DFT results

r2SCAN run on Hf1 In1 Y1 (P4/nmm, tetragonal) finished: density of states at the Fermi energy including spin-orbit interaction = 0.60 per eV per atom
r2SCAN+rVV10 run on Bi6 Sn2 Sr5 (Pbam, orthorhombic) finished: density of states at the Fermi energy including spin-orbit interaction = 0.11 per eV per atom
r2SCAN run on Ni8 Sn1 (I4/mmm, tetragonal) finished: density of states at the Fermi energy including spin-orbit interaction = 1.02 per eV per atom
r2SCAN+rVV10 run on Hg1 Se2 Tl3 (C2/m, monoclinic) finished: density of states at the Fermi energy including spin-orbit interaction = 0.28 per eV per atom
r2SCAN run on Al2 Co2 Mn2 Pt1 Rh1 (P-4m2, tetragonal) finished: density of states at the Fermi energy including spin-orbit interaction = 0.30 per eV per atom, cohesive energy Ec including the spin-orbit interaction = 4.80 eV atom⁻¹
r2SCAN run on NpBeP (P63/mmc) finished: density of states at the Fermi energy including spin-orbit interaction = 0.37 per eV per atom
r2SCAN run on Hf2 Rh1 Sc1 (Immm, orthorhombic) finished: density of states at the Fermi energy including spin-orbit interaction = 0.63 per eV per atom, cohesive energy Ec including the spin-orbit interaction = 5.80 eV atom⁻¹
r2SCAN run on Ni2 Pd2 Si1 Sn1 (P4mm, tetragonal) finished: density of states at the Fermi energy including spin-orbit interaction = 0.19 per eV per atom
r2SCAN run on YAgAu (P4/nmm) finished: density of states at the Fermi energy including spin-orbit interaction = 0.33 per eV per atom
r2SCAN run on Au1 La2 Rh3 (R-3m, rhombohedral) finished: density of states at the Fermi energy including spin-orbit interaction = 0.63 per eV per atom
r2SCAN run on Au4 Ga3 Ge1 La2 (P-4m2, tetragonal) finished: density of states at the Fermi energy including spin-orbit interaction = 0.44 per eV per atom
r2SCAN run on B1 Ce1 Pt3 (P4mm, tetragonal) finished: density of states at the Fermi energy including spin-orbit interaction = 0.57 per eV per atom
r2SCAN run on Mo1 W2 (C2/m, monoclinic) finished: density of states at the Fermi energy including spin-orbit interaction = 0.39 per eV per atom
r2SCAN+rVV10 run on Ba1 Sb2 Te4 (Cmcm, orthorhombic) finished: density of states at the Fermi energy including spin-orbit interaction = 0.007 per eV per atom
r2SCAN+rVV10 run on As2 La4 S1 Te1 (Imma, orthorhombic) finished: density of states at the Fermi energy including spin-orbit interaction = 0.38 per eV per atom
r2SCAN run on Cu1 Ni14 Sn1 (Amm2, orthorhombic) finished: density of states at the Fermi energy including spin-orbit interaction = 1.13 per eV per atom
r2SCAN run on Ba1 Ir1 O3 (P63mc, hexagonal) finished: density of states at the Fermi energy including spin-orbit interaction = 0.46 per eV per atom
r2SCAN run on Ir6 Rh1 Ti5 (Immm, orthorhombic) finished: density of states at the Fermi energy including spin-orbit interaction = 0.47 per eV per atom, cohesive energy Ec including the spin-orbit interaction = 6.46 eV atom⁻¹
r2SCAN+rVV10 run on Ba2 Bi4 Pd3 Rh1 (P-4m2, tetragonal) finished: density of states at the Fermi energy including spin-orbit interaction = 0.57 per eV per atom
r2SCAN run on Pt1 Rh1 Ru1 W1 (Pmmm, orthorhombic) finished: density of states at the Fermi energy including spin-orbit interaction = 0.78 per eV per atom, cohesive energy Ec including the spin-orbit interaction = 6.21 eV atom⁻¹
r2SCAN run on Ga12 Hf1 (Im-3, cubic) finished: density of states at the Fermi energy including spin-orbit interaction = 0.50 per eV per atom
r2SCAN run on Rh2 Si1 Ta1 (I4/mmm, tetragonal) finished: density of states at the Fermi energy including spin-orbit interaction = 0.59 per eV per atom, cohesive energy Ec including the spin-orbit interaction = 6.32 eV atom⁻¹
r2SCAN run on HfCu6Ga6 (Immm) finished: density of states at the Fermi energy including spin-orbit interaction = 0.21 per eV per atom
r2SCAN run on Au1 Nb1 Ta2 (P4/mmm, tetragonal) finished: density of states at the Fermi energy including spin-orbit interaction = 0.83 per eV per atom
r2SCAN+rVV10 run on Sn3 Te4 Tl2 (C2/m, monoclinic) finished: density of states at the Fermi energy including spin-orbit interaction = 0.03 per eV per atom
r2SCAN run on ThNiPH (P4/nmm) finished: density of states at the Fermi energy including spin-orbit interaction = 0.09 per eV per atom
r2SCAN run on Au3 Ga8 Sr3 (C2/m, monoclinic) finished: density of states at the Fermi energy including spin-orbit interaction = 0.31 per eV per atom
r2SCAN run on Pd3 Pt1 Y4 (Pm, monoclinic) finished: density of states at the Fermi energy including spin-orbit interaction = 0.62 per eV per atom
r2SCAN run on Ge2 Pt2 Sr3 (Immm, orthorhombic) finished: density of states at the Fermi energy including spin-orbit interaction = 0.64 per eV per atom
r2SCAN run on As3 Ge1 Ir4 Sr2 (P-4m2, tetragonal) finished: density of states at the Fermi energy including spin-orbit interaction = 0.35 per eV per atom
r2SCAN run on BaNi5Sb2 (Immm) finished: density of states at the Fermi energy including spin-orbit interaction = 0.88 per eV per atom
r2SCAN run on Al1 Fe2 Pt1 (P4/mmm, tetragonal) finished: density of states at the Fermi energy including spin-orbit interaction = 0.58 per eV per atom, cohesive energy Ec including the spin-orbit interaction = 4.95 eV atom⁻¹